First-principles data

| Compound | Symmetry | System | Method | Cleavage energy [J/m2] |
|---|---|---|---|---|
| orthorhombic MoSSe3W | No. 26 | 2D sheet, 3 layers | HSE06+D3 | 0.39 |
| TaTe2 | R3m | sheet, 2 layers | rVV10 | 0.51 |
| monoclinic Hf3S2Se6Ti | No. 12 | 2D sheet, 2 layers | rVV10 | 0.40 |
| rhombohedral Se2Sn | No. 166 | 2D sheet, 2 layers | rVV10 | 0.35 |
| orthorhombic Mg3O8Sn5 | No. 35 | 2D sheet, 2 layers | HSE06+D3 | 0.30 |
| trigonal Pd3S8V2 | No. 164 | 2D sheet, 1 layer | r2SCAN+D3(BJ)-ATM | 0.40 |
| Cu2Bi2O2SSe | P4mm | sheet, 2 layers | r2SCAN+rVV10 | 2.49 |
| trigonal CoSe2 | No. 164 | 2D sheet, 2 layers | r2SCAN+rVV10 | 0.69 |